Simulation summary

DFT (r2SCAN) predicts that BiBO$_{3}$ (bismuth orthoborate) in Cc has a STH binding energy of 0.47 eV and a self-trapped hole (STH) level above E$_{v}$ of 1.36 eV. DFT (r2SCAN) gives Mg2Zn5AlOF15 in Pmm2 a STH binding energy of 1.61 eV and a self-trapped hole (STH) level above E$_{v}$ of 3.23 eV. DFT (r2SCAN) predicts that ZnWO$_{4}$ (zinc tungstate) in P$\bar{4}$3m has a STH binding energy of 0.19 eV and a self-trapped hole (STH) level above E$_{v}$ of 1.11 eV. r2SCAN+rVV10 predicts that MgO (magnesium oxide) in Fm$\bar{3}$m has a STH binding energy of 0.31 eV and a self-trapped hole (STH) level above E$_{v}$ of 1.06 eV. DFT (r2SCAN) gives pyrochlore Y2Hf2O7 in Fd-3m a STH binding energy of 0.60 eV and a self-trapped hole (STH) level above E$_{v}$ of 1.90 eV. r2SCAN+rVV10 gives DySCl in Pmmn a STH binding energy of 0.07 eV and a self-trapped hole (STH) level above E$_{v}$ of 0.86 eV. DFT (r2SCAN) gives Na2SrGeS4 in Fmm2 a STH binding energy of 0.21 eV and a self-trapped hole (STH) level above E$_{v}$ of 1.09 eV. r2SCAN+rVV10 gives Cs$_{3}$Mg$_{3}$CH$_{3}$Br$_{8}$ in Ama2 a STH binding energy of 1.26 eV and a self-trapped hole (STH) level above E$_{v}$ of 2.82 eV. DFT (r2SCAN) gives GeSiO4 in C2/c a STH binding energy of 0.70 eV and a self-trapped hole (STH) level above E$_{v}$ of 2.09 eV. DFT (r2SCAN) gives MgZnAl$_{4}$O$_{8}$ in F$\bar{4}$3m a STH binding energy of 0.45 eV and a self-trapped hole (STH) level above E$_{v}$ of 1.05 eV. DFT (r2SCAN) gives BiAsO$_{4}$ (bismuth arsenate) in P2$_{1}$/m a STH binding energy of 0.35 eV and a self-trapped hole (STH) level above E$_{v}$ of 1.53 eV. r2SCAN+rVV10 gives Rb$_{2}$GeS$_{3}$ in C2/m a STH binding energy of 0.32 eV and a self-trapped hole (STH) level above E$_{v}$ of 1.09 eV. DFT (r2SCAN) predicts that CaTi$_{3}$O$_{7}$ in P2$_{1}$/m has a STH binding energy of 0.67 eV and a self-trapped hole (STH) level above E$_{v}$ of 1.94 eV. r2SCAN+rVV10 gives Ga$_{2}$S$_{3}$ (gallium(III) sulfide) in Imm2 a STH binding energy of 0.18 eV and a self-trapped hole (STH) level above E$_{v}$ of 0.80 eV. DFT (r2SCAN) gives double perovskite strontium aluminum niobate a STH binding energy of 0.22 eV and a self-trapped hole (STH) level above E$_{v}$ of 1.07 eV. r2SCAN+rVV10 gives ZnGa$_{2}$Cl$_{4}$ in P2$_{1}$/c a STH binding energy of 1.46 eV and a self-trapped hole (STH) level above E$_{v}$ of 3.02 eV. DFT (r2SCAN) gives Li$_{2}$AlHO$_{2}$ in P$\bar{3}$m1 a STH binding energy of 0.73 eV and a self-trapped hole (STH) level above E$_{v}$ of 3.82 eV. r2SCAN+rVV10 predicts that Y$_{2}$NF$_{3}$ in I$\bar{4}$2d has a STH binding energy of 0.54 eV and a self-trapped hole (STH) level above E$_{v}$ of 1.65 eV. DFT (r2SCAN) gives ZnZrO3 in R3c a STH binding energy of 0.50 eV and a self-trapped hole (STH) level above E$_{v}$ of 1.39 eV. DFT (r2SCAN) predicts that Zn$_{4}$InAl$_{5}$S$_{12}$ in P1 has a STH binding energy of 0.78 eV and a self-trapped hole (STH) level above E$_{v}$ of 1.86 eV. r2SCAN+rVV10 gives AlSi$_{2}$B$_{4}$O$_{5}$N$_{4}$(OH) in P$\bar{1}$ (remark: no self-trapped carrier was found) a STH binding energy of 0.00 eV. DFT (r2SCAN) gives α-magnesium sesquicarbide (remark: no self-trapped carrier was found) a STH binding energy of 0.00 eV. r2SCAN+rVV10 gives PbSeO$_{4}$ (lead selenate) in C2/c a STH binding energy of 0.20 eV and a self-trapped hole (STH) level above E$_{v}$ of 1.48 eV. DFT (r2SCAN) predicts that KNaSn$_{2}$O$_{2}$F$_{6}$ in Pnma has a STH binding energy of 1.48 eV and a self-trapped hole (STH) level above E$_{v}$ of 3.15 eV.